Simulation summary

formula  method  reactant Nb-P distance to the leaving group [angstrom]  sum of Wiberg-Mayer bond orders to the leaving ligand  relaxed force constant (1/compliance constant) of the scissile bond [N/m]  total Bader charge of the departing ligand in the reactant complex [e]  electronic dissociation energy to unrelaxed fragments [kJ mol⁻¹]
gas-phase reaction NbF5(PH3) → NbF5 + PH3  PBE0-D3(BJ)  2.816  0.36  54  0.16  87